## Ni3In2Au in P6/mmm
AM05 results
near-Fermi-level density of states (DOS, window half-width ≈ 0.2 eV): 0.796 states/eV per atom

## orthorhombic Ti2HfN3 in Immm
optB88-vdW results
near-Fermi-level density of states (DOS, window half-width ≈ 0.2 eV): 0.423 states/eV per atom

## trigonal SrIn2H2 in P-3m1
revTPSS results
near-Fermi-level density of states (DOS, window half-width ≈ 0.2 eV): 0.056 states/eV per atom

## η-AuSn4 in Ccce, +1.5% uniaxial strain along [100]
MVS results
near-Fermi-level density of states (DOS, window half-width ≈ 0.2 eV): 0.377 states/eV per atom

## Co2AlSi2 in P-3m1, +1% biaxial strain in the (0001) plane
r2SCAN+rVV10 results
near-Fermi-level density of states (DOS, window half-width ≈ 0.2 eV): 0.298 states/eV per atom

## cubic PtRhSi in F-43m
SCAN results
near-Fermi-level density of states (DOS, window half-width ≈ 0.2 eV): 0.292 states/eV per atom
average vF: 10.14 10⁵ m/s

## D03 Fe3Ga in Fm-3m
HSE12 results
near-Fermi-level density of states (DOS, window half-width ≈ 0.2 eV): 0.559 states/eV per atom
near-EF spin polarization: 33.52 %
maximum local spin moment: 3.427 μ_B
experimental value: ordered moment = 2.18 μB (for Fe, 298 K, site D)

## W3CuAl2 in P2/m
r2SCAN+rVV10 results
near-Fermi-level density of states (DOS, window half-width ≈ 0.2 eV): 0.472 states/eV per atom